First-principles data

Task: estimate the GGA-PBEsol result for the (10-10) surface of Mg2ZnO3 in P-3m1 (5.2 Å film).
Answer: ionization energy 5.59 eV

Experimentally, CsCl (Pm-3m) has an ionisation energy of 7.71 eV (photoelectric threshold).
Q: What does GGA-PBEsol give for a (110) slab of B2 CsCl (5.7 Å film)?
A: The ionization energy is 5.50 eV.

Q: What does rev-vdW-DF2 give for a (10-10) slab of wurtzite InN (12.4 Å film)?
A: The ionization energy is 5.40 eV.

Q: What does GGA-PBEsol give for a (010) slab of ordered Ge0.5Si0.5O2 in P2_1/c, #14 (6.5 Å film)?
A: The ionization energy is 8.53 eV.

Q: What does GGA-PBEsol give for a (101) slab of tetragonal PtS (12.1 Å film)?
A: The ionization energy is 5.39 eV.

Q: What does HSE06 give for a 2D form of trigonal GeSb2Te4 (2 layers)?
A: The ionization energy is 4.75 eV.

Q: What does r²SCAN give for a 2D form of 1T-SnSe2 (2 layers)?
A: The ionization energy is 6.26 eV.

Task: estimate the LAK result for a (11-20) slab of Mg3P2 in P-3m1, #164 (12.4 Å film).
Answer: ionization energy 4.55 eV

Q: What does HSE06@PBE give for a (11-20) slab of Ga3P2As in P3m1, #156 (3.9 Å film)?
A: The ionization energy is 5.86 eV.

Q: What does GGA-PBE give for a (100) slab of GaAlTeO6 in P-42_1m, #113 (9.1 Å film)?
A: The ionization energy is 7.77 eV.

Task: estimate the GGA-PBEsol result for a (11-20) slab of GaAlNAs in P3m1, #156 (5.4 Å film).
Answer: ionization energy 5.10 eV

Q: What does vdW-DF2 give for a (100) slab of In2GaAs2Sb in Imm2, #44 (8.6 Å film)?
A: The ionization energy is 4.95 eV.

Q: What does GGA-PBEsol give for a (010) slab of Na2CoGaO4 in C2/m, #12 (7.3 Å film)?
A: The ionization energy is 3.35 eV.

Task: estimate the GGA-PBEsol result for a (10-10) slab of wurtzite BeO in P6_3mc, #186 (7.0 Å film).
Answer: ionization energy 7.10 eV

Q: What does r2SCAN+D3(BJ) give for a (11-20) slab of In5N2P3 in R3m, #160 (7.8 Å film)?
A: The ionization energy is 5.38 eV.

Task: estimate the LDA result for neutral S(Sn) (next to 4 S and 2 Se) in a sheet of ordered SnSe0.5S1.5 (36-atom cell).
Answer: ionization energy 6.64 eV

Q: What does r2SCAN+D4 give for a (110) slab of zinc-blende BP (9.6 Å film)?
A: The ionization energy is 5.77 eV.

Task: estimate the GGA-PBE result for a (001) slab of ordered Hf0.5Ti0.5O2 in P2_1, #4 (15.1 Å film).
Answer: ionization energy 4.37 eV

Task: estimate the GGA-PBE result for a (11-20) slab of InGaAlAs3 in P3m1, #156 (4.1 Å film).
Answer: ionization energy 5.23 eV

Q: What does r2SCAN+rVV10 give for a 2D form of ordered PtS0.5Se1.5 in P2/m, #10 (1 layer)?
A: The ionization energy is 5.03 eV.

Task: estimate the PBE0@PBE result for a (11-20) slab of ordered Cd0.5Zn0.5S in P3m1, #156 (5.9 Å film).
Answer: ionization energy 7.22 eV

Q: What does HSE06@PBE give for a 2D form of Bi6Sb2Se7S5 (remark: doubtful)?
A: The ionization energy is 6.15 eV.

Q: What does PBE+D3(BJ) give for a 2D form of AlNbAs2Br2 in Pm, #6 (2 layers) (remark: doubtful)?
A: The ionization energy is 5.33 eV.

Task: estimate the GGA-PBE result for the (001) surface of AlPO4 in P21 (13.5 Å film).
Answer: ionization energy 7.81 eV